Compound  Space group  System  Functional  Remark  Result
added Co atom in a-MgSiO3  -  charge state -1, averaged over the lowest-energy site in each cell  r2SCAN  a learned potential made the glass  Bader charge of Co 0.33 e; net spin moment 2 μB
Mo(CO)6 on NH-precovered Mo(321) (10.8 NH/nm²)  -  cell cross-section 1.67 nm^2  optB88-vdW//rev-vdW-DF2  the same calculation in rev-vdW-DF2 missed its lab check on clean surfaces; an adsorbed state may be short-lived; it binds differently on the clean surface  change in adsorption energy from the clean surface (positive if weaker) 4.33 eV
zincblende Si0.5Ge0.5  -  complex formed by a silicon monovacancy and a tin-for-germanium substitution, an ordered alloy, charge -1, spin 1/2, about Cs symmetry, nucleus: Ge with 3 Si at 2.40 to 2.46 Å and 1 Sn at 2.94 Å, 3.75 Å from the atom with the most spin  DD-PBE0 on HSE06 geometries  sensitive to the k-mesh; rough, as it's sensitive to the k-mesh; the isotropic part lacks core polarization  isotropic ⁷³Ge hyperfine coupling a 20.5 MHz; axial ⁷³Ge hyperfine coupling b (A∥ = a + 2b) 1.04 MHz
rutile GeO2  P42/mnm  Sb on Ge's site next to a vacancy of Ge, charge -3, atom: O with 2 Ge at 1.75 to 1.76 Å, 2.0 Å from the defect  HSE06 ΔSCF on r2SCAN geometries  such values missed their lab check  core-level O 1s binding-energy shift (relative to the perfect crystal) -2.69 eV